Crystal; System; Theory; Isotropic ¹³C hyperfine coupling a [MHz]; Axial ¹³C hyperfine coupling b (A∥ = a + 2b) [MHz]; Net spin on the atom (in its Voronoi cell) [electrons]; Net s spin on the atom (in its PAW sphere) [electrons]; Net p spin on the atom (in its PAW sphere) [electrons]
4H-silicon carbide; molybdenum-on-silicon substitution, 4H polytype, charge 0, spin 1, on the quasi-cubic site of Si, about C3v symmetry, nucleus: C with 3 Si at 1.86 to 1.87 Å and 1 Mo at 2.02 Å, 2.02 Å from the atom with the most spin, mean of 3 alike; DFT-HSE06; -12.5; 0.64; 0.032; -0.004; -0.013